Simulation summary

H_i in a-InGaZnO4 (quench rate 270 K/ps), simulation cell of 168 atoms, sample ID 7, Fermi level at the conduction band bottom, energies vs. ½H2
functional: HSE06
remark: a learned potential made the glass; not checked against measurements
E_f at the most stable site (q = +1): -1.07 eV
E_form at the most stable site (q = -1, hydride only for q = -1): 0.66 eV